## interstitial O in amorphous Ga-Zn oxide (Ga:Zn = 2:1), mean over sites
r2SCAN results
remark: a learned potential made the glass; not checked against measurements; a lower hop is often missed
lowest single-hop barrier (charge -2, the spare oxide ion moves on): 0.95 eV

## interstitial hydrogen in amorphous indium–gallium–tin–zinc oxide, In:Ga:Sn:Zn = 2:1:1:2, mean across sites
DD-PBE0 results
remark: a learned potential made the glass; not checked against measurements
lowest single-hop barrier (charge +1, the proton moves to another O): 0.76 eV

## O2 as a molecular interstitial in an amorphous In2O3 matrix, mean over near-void sites
HSE06 results
remark: a learned potential made the glass; not checked against measurements; it may sooner change its charge at most sites; a lower hop is often missed; one hop doesn't show how mobile it is; the sites that gave a value needn't be typical
lowest single-hop barrier (charge 0, O2 moves to another place): 1.45 eV

## an O vacancy in amorphous In-Ga-Zn oxide (In:Ga:Zn = 2:3:1), mean over 11 sites with 1 In + 2 Ga around the O site
HSE06 results
remark: a learned potential made the glass; not checked against measurements
lowest single-hop barrier (charge +2, the vacancy moves): 0.78 eV

## an interstitial N2 molecule in amorphous In-Ga-Zn oxide (In:Ga:Zn = 3:1:1), mean over sites beside voids
DD-PBE0 results
remark: a learned potential made the glass; not checked against measurements; a lower hop is often missed; one hop doesn't show how mobile it is
lowest single-hop barrier (charge 0, N2 moves to another place): 2.27 eV